ωB97X-D3(BJ) predicts that the gas-phase oxidative addition PtCl2(CO) + HBr → PtHBrCl2(CO) has a Hirshfeld charge q_Pt in reactant 1 of 0.41 e, a length of the reacting Br–H bond in the second reactant of 1.42 angstrom, a Mayer bond index for the Br-H bond that reacts in the second reactant of 0.99 and a bromine partial charge in reactant 2 (Hirshfeld scheme) of -0.10 e.
ωB97X-D3(BJ) predicts that the gas-phase reaction of Pt(PF₃)₃ with CH₄ giving the oxidative-addition product PtH(CH₃)(PF₃)₃ has a Hirshfeld charge q_Pt in reactant 1 of -0.03 e, a length of the reacting C–H bond in the second reactant of 1.10 angstrom, a Mayer bond index for the C-H bond that reacts in the second reactant of 1.00 and a carbon partial charge in reactant 2 (Hirshfeld scheme) of -0.17 e.